Computed values

According to DFT-LDA, MgHgS2 (R3m) (-1.6% uniaxial strain along [11-20]) (remark: without LO-TO splitting) has a highest-frequency Γ mode without LO–TO splitting of 346 1/cm.